First-principles data

- Ir_5 on Si(111):CH₃, one CH₃ per outermost Si atom, lowest-lying isomer found, unreacted with the support: DFT (PBEsol) (remark: the same calculation in r2SCAN+rVV10 missed its lab check; rests on an intact structure that is metastable against reacting with the surface) energy per metal atom referenced to the bulk phase of the metal 3.65 eV, energy released per atom on forming the adsorbed cluster from free gas-phase atoms (positive if exothermic) 4.72 eV, reaction energy for dissociation into adsorbed fragments of 3 and 2 atoms 5.64 eV
- 2-atom Mg cluster on bare Ti-terminated TiN(111), lowest-lying isomer found, unreacted with the support: DFT (PBEsol) (remark: the same calculation in r2SCAN+rVV10 missed its lab check; the slab's magnetism may be an artefact) energy per metal atom referenced to the bulk phase of the metal -0.42 eV, energy released per atom on forming the adsorbed cluster from free gas-phase atoms (positive if exothermic) 2.14 eV
- Mo6 on S-deficient monolayer MoS₂ (freestanding, one S vacancy per 16 top S sites), lowest-lying isomer found, unreacted with the support: r²SCAN+rVV10 (remark: this method missed its lab check; the program warned about an electronic state) energy per metal atom referenced to the bulk phase of the metal 2.20 eV, energy released per atom on forming the adsorbed cluster from free gas-phase atoms (positive if exothermic) 3.79 eV